When a silver atom occupying an aluminum lattice site in ordered Ga0.125Al0.875N (No. 8) (alloy with ordered site occupancy, 2a crystallographic site with 4 adjacent nitrogen atoms, 1.90 Å away on average) is calculated with DFT-r2SCAN, the dNN(Ag–N) at q = -2 is 2.24 Å and the distance of the Ag atom from the lattice site, charge -2 is 0.14 Å.
We ran DD-RSH-CAM on a silver atom occupying an yttrium lattice site in YAl3N4 (No. 8) (alloy with ordered site occupancies) and found that its dNN(Ag–N) at q = -2 is 2.24 Å and its distance of the Ag atom from the lattice site, charge -2 is 0.14 Å.